DFT results

## diamond-cubic Ge (Fd-3m), Zr_Ge
DD-RSH-CAM results
minimum Zr–Ge interatomic distance in charge state 0: 2.56 Å
off-center displacement of Zr (charge state 0): 1.15 Å
minimum Zr–Ge interatomic distance in charge state -1: 2.65 Å
off-center displacement of Zr (charge state -1): 2.25 Å